Calculated properties

Formula; Symmetry; System; Functional; Remark; Calculated narrowing of the energy gap Eg [eV]; Valence-band offset relative to the perfect crystal (positive when the edge is higher) [eV]; Conduction band offset relative to the perfect crystal (positive upward) [eV]
InSb; F-43m; coherent twin boundary on (111), a rotation twin, under 3% tensile strain along the plane's normal, counting the work against that constant stress, repeated every 35 Å; TASK on r2SCAN geometries; "not checked against measurements; a shift away from the gap comes only from the repetition"; -0.007; 0.003; 0.010
GaN; P6₃mc, no. 186; IDB* inversion domain boundary on (101̄0), under 3% compressive strain along the plane's normal, counting the work against that constant stress, repeated every 30 Å; HSE06 on r2SCAN geometries; "not checked against measurements; a shift away from the gap comes only from the repetition"; -0.025; -0.009; 0.016
BN; F-43m; intrinsic stacking fault on (111), repeated every 48 Å; HSE06 on r2SCAN geometries; a shift away from the gap comes only from the repetition; 0.000; 0.037; 0.037